{"formula": "WNi2Al", "sg": "P4/mmm", "xc": "LDA", "volume per atom [Å³/atom]": 12.0}
{"formula": "hexagonal ordered In0.5Al0.5O", "sg": "P63/mmc", "xc": "r2SCAN", "volume per atom [Å³/atom]": 11.7}
{"formula": "triclinic AlPS2Se2", "sg": "P1", "xc": "PET-OMAD-S (machine-learned potential)", "volume per atom [Å³/atom]": 23.8}
{"formula": "tetragonal GaKS4Sn", "sg": "I-4", "xc": "rev-vdW-DF2", "volume per atom [Å³/atom]": 28.1}